Simulation summary

* the reaction TaH(CH3)3Cl* → Ta(CH3)3Cl* + H* on Al-terminated Al3Ta(110): rev-vdW-DF2 tantalum-hydrogen distance in the activated complex (bond being broken) 2.65 Å, modulus of the imaginary harmonic frequency of the transition structure on a rigid slab 374 1/cm, Bader charge on the adsorbate in the transition state (net) -2.20 e, ZPE correction to E$_a$,fwd -0.09 eV
* amorphous In-Ga-Zn oxide (In:Ga:Zn = 2:1:2), O atom (bonded to 2 In and 1 Ga at 1.79 to 2.09 Å), defect-free, quenched sample 4: r2SCAN with semicore states (remark: such values missed their lab check; a learned potential made the glass) ¹⁷O quadrupole coupling C_Q (eQV_zz/h) 5.20 MHz
* CoSi (P2$_1$3), random distribution of Si on the Co sublattice, c = 12.0/100 per lattice site, or 24% relative to Co sites only, static ions, directional average: LDA + Kubo-Greenwood on PBEsol geometries (remark: not checked against measurements; the lattice partly rebuilt itself on relaxing; a cell changed shape, which a film might not allow; not fully relaxed) electrical resistivity in the T → 0 limit 249 micro-ohm cm, ratio of residual resistivity ρ$_0$ to defect content 21 μΩ cm per % of sites
* Re (P6$_3$/mmc), rhodium on a rhenium site at an I2-type (0001) stacking fault: r2SCAN Bader charge of Rh at the site nearest the fault plane -0.49 e, distance between rhodium and its closest atom, for Rh on the site nearest the fault plane 2.73 Å, Bader charge of Rh far from the fault -0.49 e, nearest-neighbor distance of Rh far from the fault 2.717 Å, relaxation volume Ω$_{rel}$ in the bulk-like region distant from the fault -1.4 Å³